Relaxed structures from a DFT study of these cases:
- bulk wurtzite Al0.67Sc0.33N; ordered alloy with zigzag chains of the rarer cation, stress-free
- bulk bcc Mo; stress-free
- a shorted capacitor of wurtzite Al0.67Sc0.33N (0001) between Mo(110) electrodes; 8 cation planes thick, ordered alloy with zigzag chains of the rarer cation, bcc Mo strained to fit the film, abrupt single-domain model

They can include metastable forms, forms that only their symmetry keeps from distorting, and reference structures, such as a clean host or a free molecule. Many lattices were held, and may come from another functional. Learned potentials proposed many of the starting structures, and made any amorphous part.

A periodic stack of film and electrode (48 Al, 60 Mo, 69 N, 3 O and 24 Sc atoms), relaxed in r2SCAN+rVV10 with its third lattice vector free:
204
Lattice="5.6364 0 0 -2.8182 14.7152 0 -0.3775 -2.7441 31.389" pbc="T T T"
Al -0.025 6.535 0.02
N 2.912 1.806 1.81
N 0.056 3.087 1.835
N 3.041 11.638 1.816
N 0.194 12.851 1.795
N 0.101 6.636 1.893
N 2.912 7.958 1.869
N 5.493 0.011 2.063
N 2.626 4.864 2.099
N -0.093 9.767 2.064
Sc 1.975 -0.052 2.248
Sc 2.017 9.805 2.283
Sc -0.917 4.885 2.356
Al -0.933 8.093 2.449
Al 1.939 13.018 2.443
Al 4.666 1.666 2.476
Al 1.831 3.19 2.472
Al 1.859 6.553 2.502
Al -0.857 11.457 2.461
N 4.598 1.766 4.339
N 1.767 3.069 4.34
N -1.007 7.997 4.333
N -0.974 11.565 4.326
N 1.838 12.9 4.314
N 1.802 6.658 4.374
N 2.061 -0.043 4.458
N -0.801 4.876 4.538
N 2.077 9.791 4.483
Sc -0.026 -0.019 4.787
Sc 2.745 4.86 4.84
Sc -0.011 9.773 4.797
Al 2.826 1.634 4.924
Al 0.001 3.198 4.948
Al 0.016 6.555 4.942
Al 2.856 8.111 4.925
Al 2.88 11.461 4.919
Al 0.057 13.012 4.914
N 2.908 1.743 6.804
N 0.09 3.097 6.824
N 0.096 6.656 6.824
N 2.922 8.009 6.812
N 2.942 11.57 6.799
N 0.122 12.907 6.795
N -0.122 -0.026 6.964
N 2.679 4.871 7.018
N -0.114 9.783 6.983
Sc 1.957 -0.042 7.313
Sc -0.869 4.878 7.32
Sc 1.969 9.795 7.312
Al 4.693 1.638 7.394
Al 1.873 3.186 7.41
Al 1.88 6.563 7.403
Al -0.934 8.114 7.4
Al -0.917 11.463 7.395
Al 1.897 13.013 7.394
N 4.621 1.739 9.273
N 1.804 3.086 9.29
N 1.807 6.662 9.291
N -1.011 8.012 9.283
N -1 11.565 9.283
N 1.818 12.91 9.28
N 2.04 -0.037 9.466
N -0.788 4.875 9.509
N 2.044 9.791 9.48
Sc -0.041 -0.03 9.809
Sc 2.751 4.872 9.791
Sc -0.042 9.787 9.799
Al 2.849 1.637 9.877
Al 0.022 3.176 9.872
Al 0.024 6.571 9.874
Al 2.849 8.111 9.878
Al 2.858 11.469 9.884
Al 0.04 13.009 9.886
N 0.105 3.07 11.75
N 2.931 1.739 11.752
N 0.1 6.674 11.756
N 2.923 8.012 11.758
N 2.932 11.566 11.77
N 0.118 12.909 11.767
N -0.116 -0.028 11.967
N 2.68 4.875 11.998
N -0.119 9.783 11.976
Sc -0.835 4.866 12.206
Sc 1.972 -0.029 12.312
Al 1.873 6.582 12.346
Sc 1.97 9.79 12.287
Al 4.697 1.642 12.382
Al 1.876 3.159 12.35
Al -0.943 8.107 12.37
Al -0.924 11.472 12.371
Al 1.893 13.013 12.379
N 1.801 3.069 14.226
N 1.783 6.68 14.228
N -1.001 11.574 14.246
N 4.615 1.759 14.258
N -1.032 7.987 14.254
N 1.824 12.907 14.257
N -0.764 4.874 14.385
N 2.062 -0.019 14.474
N 2.065 9.792 14.488
Sc 2.77 4.867 14.57
Sc -0.039 -0.014 14.796
Al 0.031 3.192 14.841
Al 0.01 6.544 14.778
Sc -0.054 9.78 14.76
Al 2.869 11.476 14.814
Al 2.852 1.669 14.918
Al 2.836 8.085 14.882
Al 0.046 13.006 14.88
O 2.609 4.883 16.642
O 0.095 6.624 16.625
N 0.112 3.111 16.717
O -2.669 11.602 16.653
N 0.14 12.854 16.733
N 2.933 1.847 16.812
N 2.872 7.902 16.764
N -0.134 -0.035 16.909
N -0.147 9.73 16.867
Sc -0.898 4.801 17.324
Sc 1.95 9.767 17.288
Sc 1.974 -0.039 17.36
Al 4.727 1.653 17.433
Al 1.826 6.432 17.414
Al 1.911 13.025 17.434
Al 1.854 3.293 17.462
Al -1.02 8.153 17.511
Al -0.809 11.414 17.523
Mo -0.494 0.001 19.81
Mo 1.364 4.971 19.848
Mo 0.381 2.539 19.896
Mo 3.21 2.454 19.897
Mo 2.361 7.424 19.891
Mo 0.352 9.842 19.871
Mo -1.497 4.923 19.999
Mo -0.49 7.304 19.98
Mo -2.392 9.877 19.99
Mo -1.509 12.312 19.984
Mo 1.287 12.277 19.955
Mo 2.294 -0.006 20.114
Mo 1.338 1.245 22.128
Mo 4.204 1.263 22.098
Mo -0.496 3.694 22.104
Mo 2.297 3.674 22.1
Mo 0.444 6.144 22.131
Mo 3.218 6.165 22.126
Mo -1.461 8.61 22.117
Mo 1.34 8.614 22.096
Mo 2.256 11.043 22.132
Mo -0.539 11.063 22.145
Mo 0.359 -1.197 22.157
Mo 3.249 -1.196 22.162
Mo 3.271 2.485 24.337
Mo -1.466 4.923 24.328
Mo 1.348 4.922 24.331
Mo -0.538 7.378 24.321
Mo 2.275 7.384 24.341
Mo -2.447 9.842 24.335
Mo -0.513 0.023 24.38
Mo 2.301 0.029 24.363
Mo 0.436 2.481 24.368
Mo 0.391 9.827 24.36
Mo -1.463 12.296 24.354
Mo 1.336 12.287 24.382
Mo 0.379 6.149 26.531
Mo 3.196 6.155 26.508
Mo -1.549 8.619 26.512
Mo 0.457 -1.202 26.625
Mo 3.25 -1.204 26.605
Mo 4.245 1.238 26.613
Mo 1.432 1.274 26.615
Mo -0.464 3.714 26.591
Mo 2.369 3.705 26.564
Mo 1.281 8.594 26.611
Mo -0.587 11.033 26.588
Mo 2.256 11.054 26.561
Mo -0.898 7.583 28.628
Mo 4.082 -2.328 28.679
Mo 3.524 2.429 28.742
Mo 1.485 4.862 28.696
Mo -0.3 -0.065 28.791
Mo 2.358 0.067 28.845
Mo 0.451 2.539 28.804
Mo -1.447 5.102 28.829
Mo 0.37 9.821 28.757
Mo -1.491 12.1 28.811
Mo 1.933 7.172 28.906
Mo -2.647 9.817 28.889
N 4.051 -0.889 30.498
N -1.267 8.882 30.476
N 1.183 0.259 30.659
N 1.341 3.902 30.693
N 1.54 10.175 30.656
N -1.377 5.243 30.893
N -1.293 2.176 31.064
N 1.771 7.075 31.137
Sc -0.336 7.008 31.243
N -1.189 11.926 31.168
Sc 5.2 -2.68 31.255
Al 2.346 -1.103 31.342
Sc 2.256 2.099 31.293
Al -0.281 10.304 31.329
Al -0.535 0.5 31.382
Al 2.472 5.333 31.368
Al 2.575 8.735 31.36

A periodic stack of film and electrode (48 Al, 60 Mo, 69 N, 3 O and 24 Sc atoms), relaxed in r2SCAN+rVV10 with its third lattice vector free:
204
Lattice="5.6364 0 0 -2.8182 14.7152 0 -0.2931 -2.8586 31.5265" pbc="T T T"
Al 0.089 6.603 0.01
Al 2.877 8.094 0
O 2.072 9.773 0.022
Al 2.757 11.451 0.064
N 2.976 1.842 1.763
N 0.146 3.069 1.812
N 0.037 12.924 1.831
N 5.458 -0.023 1.941
N 0.15 6.701 1.882
N 2.935 7.971 1.865
N 2.87 11.601 1.899
N 2.697 4.901 2.007
N -0.172 9.826 2.003
Sc 1.921 0.038 2.255
Sc -0.843 4.898 2.337
Al 4.716 1.655 2.427
Al 1.915 3.232 2.436
Sc 1.92 9.769 2.35
Al 1.907 6.557 2.491
Al -0.926 8.134 2.451
Al -0.977 11.485 2.474
Al 1.824 13.047 2.455
N 4.629 1.768 4.301
N 1.815 3.11 4.306
N -1.003 8.027 4.336
N -1.031 11.588 4.345
N 1.782 12.941 4.328
N 2.027 0.007 4.448
N 1.825 6.662 4.36
N -0.766 4.891 4.507
N 2.024 9.794 4.526
Sc -0.046 -0.009 4.846
Al 2.848 1.663 4.914
Al 0.037 3.209 4.923
Sc 2.786 4.882 4.859
Al 0.035 6.575 4.935
Al 2.852 8.121 4.944
Sc -0.061 9.811 4.871
Al 2.821 11.485 4.927
Al 0.001 13.048 4.918
N 2.926 1.771 6.795
N 0.111 3.106 6.802
N 0.102 6.676 6.815
N 2.923 8.021 6.822
N 2.904 11.587 6.81
N 0.084 12.943 6.802
N -0.13 -0.007 6.996
N 2.695 4.889 7.007
N -0.137 9.808 7.025
Sc 1.954 0.003 7.347
Sc -0.851 4.889 7.336
Sc 1.957 9.802 7.338
Al 4.7 1.672 7.418
Al 1.886 3.209 7.421
Al 1.882 6.573 7.416
Al -0.938 8.115 7.427
Al -0.951 11.497 7.416
Al 1.866 13.033 7.411
N 4.622 1.775 9.297
N 1.806 3.112 9.3
N 1.801 6.67 9.293
N -1.017 8.013 9.303
N -1.025 11.597 9.295
N 1.792 12.932 9.288
N 2.034 0.002 9.487
N -0.78 4.89 9.485
N 2.031 9.802 9.501
Sc -0.054 -0.008 9.822
Sc 2.769 4.896 9.824
Sc -0.069 9.806 9.806
Al 2.847 1.675 9.915
Al 0.029 3.214 9.913
Al 0.026 6.57 9.905
Al 2.838 8.11 9.901
Al 2.833 11.495 9.897
Al 0.019 13.037 9.904
N 2.928 1.772 11.793
N 0.108 3.115 11.794
N 0.097 6.666 11.779
N 2.909 8.003 11.774
N 2.91 11.601 11.771
N 0.098 12.942 11.778
N -0.123 -0.006 11.972
N 2.689 4.898 11.987
N -0.151 9.8 11.976
Sc 1.958 0 12.333
Sc -0.859 4.893 12.33
Sc 1.961 9.8 12.258
Al 4.707 1.669 12.402
Al 1.888 3.215 12.404
Al 1.866 6.575 12.405
Al -0.954 8.101 12.378
Al -0.95 11.5 12.371
Al 1.873 13.037 12.392
N -1.029 11.611 14.241
N 4.644 1.762 14.277
N 1.822 3.114 14.28
N 1.774 6.682 14.288
N -1.039 7.988 14.254
N 1.79 12.938 14.269
N 2.048 9.798 14.398
N 2.042 0.01 14.51
N -0.78 4.888 14.495
Sc -0.06 9.797 14.68
Sc -0.049 -0.017 14.835
Sc 2.757 4.908 14.806
Al 2.832 11.478 14.842
Al 2.875 1.689 14.903
Al 0.043 3.207 14.891
Al 0.002 6.581 14.918
Al 2.83 8.125 14.868
Al 0.015 13.022 14.891
N 2.899 11.572 16.713
N 2.999 1.807 16.791
N 0.141 3.086 16.757
N 0.051 6.704 16.824
N 2.891 8.025 16.763
N -0.155 9.794 16.765
N 0.09 12.902 16.776
N 2.627 4.916 16.94
N -0.104 -0.034 17.005
Sc 2.002 0.006 17.31
Sc -0.889 4.861 17.347
Sc 1.908 9.812 17.273
Al -0.954 11.405 17.325
Al 4.781 1.654 17.436
Al 1.91 3.225 17.391
Al 1.842 6.587 17.386
Al -0.969 8.207 17.378
Al 1.88 13.009 17.395
Mo -0.017 -0.047 19.742
Mo 2.01 4.882 19.761
Mo 0.919 2.478 19.93
Mo 0.106 7.273 19.883
Mo 2.933 7.433 19.902
Mo 3.748 2.437 19.955
Mo 0.967 9.821 20.018
Mo -1.769 9.879 19.97
Mo 1.947 12.217 20.029
Mo -0.87 12.294 19.988
Mo 2.845 -0.015 20.098
Mo -0.861 4.858 20.107
Mo 1.882 1.196 22.125
Mo 4.754 1.229 22.125
Mo 0.079 3.662 22.122
Mo 2.832 3.654 22.11
Mo 1.037 6.133 22.077
Mo 3.802 6.128 22.095
Mo -0.865 8.564 22.11
Mo 1.958 8.581 22.093
Mo 0.965 -1.222 22.167
Mo 3.839 -1.218 22.162
Mo 0.066 11.046 22.178
Mo 2.903 11.022 22.159
Mo 3.818 2.444 24.344
Mo -0.888 4.891 24.327
Mo 1.939 4.888 24.326
Mo 0.075 7.353 24.307
Mo 2.881 7.353 24.335
Mo 0.055 -0.009 24.393
Mo 2.864 0.003 24.39
Mo 0.989 2.441 24.388
Mo -1.814 9.816 24.354
Mo 1.005 9.81 24.355
Mo -0.876 12.266 24.384
Mo 1.944 12.262 24.404
Mo -1.839 6.124 26.543
Mo 0.984 6.117 26.536
Mo -0.856 8.601 26.536
Mo 3.783 -1.224 26.611
Mo -0.885 1.2 26.634
Mo 1.923 1.224 26.614
Mo 0.071 3.678 26.576
Mo 2.901 3.677 26.594
Mo 1.995 8.602 26.561
Mo -2.762 11.047 26.575
Mo 0.047 11.02 26.606
Mo 1.006 -1.221 26.688
Mo 0.107 7.35 28.509
Mo 4.602 -2.322 28.703
Mo 3.895 2.387 28.663
Mo 1.936 4.891 28.705
Mo 2.85 7.325 28.725
Mo 0.954 2.548 28.772
Mo -1.746 9.715 28.785
Mo 1.124 9.836 28.807
Mo 0.146 -0.029 28.875
Mo -0.977 4.992 28.891
Mo -0.99 12.04 28.918
Mo 2.827 0.036 28.958
N 4.338 -0.95 30.587
N 1.489 0.296 30.744
N 1.515 3.837 30.767
N -1.526 8.79 30.812
N -1.267 5.154 30.996
O 1.319 9.888 31.067
N 1.745 -2.809 31.203
Sc 2.467 11.782 31.248
Sc 2.542 2.081 31.325
Sc -0.345 6.984 31.298
Al 2.56 -1.156 31.437
Al -0.245 0.393 31.501
O -1 2.074 31.523
Al -0.423 10.176 31.486
